According to HSE06 hybrid DFT, the (100) surface plane of TaNb7 (No. 139) (11.6 Å thin film) (remark: doubtful: it includes the strain energy of another functional's geometry) has a specific surface energy of 2.32 J/m2.
According to DFT (PBEsol), the (110) surface plane of LuPo (No. 225) (8.7 Å thin film) has a specific surface energy of 0.59 J/m2.